Simulation summary

pyrochlore Y2Ge2O7 (Fd-3m) / r2SCAN+rVV10 / shear modulus: 126 GPa / Young's modulus: 318 GPa
Ti3MoRh (Cmcm) / DFT (r2SCAN) / shear modulus: 75 GPa / Young's modulus: 190 GPa
MgIrO4 (P2/c) / DFT (r2SCAN) / shear modulus: 79 GPa / Young's modulus: 201 GPa
ZrFe3 (R-3m) / DFT (r2SCAN) / shear modulus: 86 GPa / Young's modulus: 217 GPa
Ba2Ir3O8 (R-3m) / DFT (r2SCAN) / shear modulus: 38 GPa / Young's modulus: 103 GPa
Li6Er(BO3)3 (P21/c) / DFT (r2SCAN) / shear modulus: 45 GPa / Young's modulus: 115 GPa
Y3Pt2Ga9 (Immm) / r2SCAN+rVV10 / shear modulus: 63 GPa / Young's modulus: 156 GPa
Zr2CN (R-3m) / r2SCAN+rVV10 / shear modulus: 184 GPa / Young's modulus: 443 GPa
Sc4TeS2 (R-3m) / DFT (r2SCAN) / shear modulus: 46 GPa / Young's modulus: 115 GPa
Hf3CP (Cmcm) / DFT (r2SCAN) / shear modulus: 114 GPa / Young's modulus: 282 GPa
Au2Sn3 (P63/mmc) / DFT (r2SCAN) / shear modulus: 16 GPa / Young's modulus: 46 GPa
Ca2Rh2As (C2/c) / DFT (r2SCAN) / shear modulus: 33 GPa / Young's modulus: 88 GPa
GdB2O4F (P21/c) / DFT (r2SCAN) / shear modulus: 91 GPa / Young's modulus: 231 GPa
Hf3Zn3C (Fd-3m) / DFT (r2SCAN) / shear modulus: 94 GPa / Young's modulus: 231 GPa
LaMnGe2 (P21/m) / DFT (r2SCAN) / shear modulus: 28 GPa / Young's modulus: 75 GPa
Cu4O(AsO4)2 (P-1) / DFT (r2SCAN) / shear modulus: 38 GPa / Young's modulus: 97 GPa
Sr5Ti2N6 (P-1) / DFT (r2SCAN) / shear modulus: 42 GPa / Young's modulus: 106 GPa
Sc4Co7Ge6 (Im-3m) / DFT (r2SCAN) / shear modulus: 102 GPa / Young's modulus: 246 GPa
ScIn2Te4 (R-3m) / r2SCAN+rVV10 / shear modulus: 8 GPa / Young's modulus: 23 GPa
Ag3SeF2 (Immm) / r2SCAN+rVV10 / shear modulus: 9 GPa / Young's modulus: 25 GPa
RuCd8Sn7Sb8As8 (P1) / r2SCAN+rVV10 / shear modulus: 22 GPa / Young's modulus: 57 GPa
Cu3PS4 (Pmn21) / DFT (r2SCAN) / shear modulus: 39 GPa / Young's modulus: 102 GPa
RaFe2(PO4)2 (P21/c) / r2SCAN+U / shear modulus: 32 GPa / Young's modulus: 83 GPa
FeSn2 (I4/mcm) / DFT (PBEsol) / shear modulus: 71 GPa / Young's modulus: 175 GPa
double perovskite Sr2CdWO6 (P21/c) / r2SCAN+U / shear modulus: 55 GPa / Young's modulus: 146 GPa
C4O2N10 (P212121) / r2SCAN+rVV10 / shear modulus: 7 GPa / Young's modulus: 19 GPa
YMnO3 (P63cm) / DFT (r2SCAN) / shear modulus: 77 GPa / Young's modulus: 201 GPa
MnNi4Zn3 (P4/mmm) / DFT (r2SCAN) / shear modulus: 58 GPa / Young's modulus: 157 GPa
LaRu2AsN (Cmcm) / DFT (r2SCAN) / shear modulus: 69 GPa / Young's modulus: 183 GPa
zinc-blende BeTe / DFT (r2SCAN) / shear modulus: 42.6 GPa / Young's modulus: 103 GPa
Rh4GaGe3 (R3) / DFT (r2SCAN) / shear modulus: 59 GPa / Young's modulus: 156 GPa
Cd3Mo(H2PO3)8·4H2O (P1) / r2SCAN+rVV10 / shear modulus: 16 GPa / Young's modulus: 41 GPa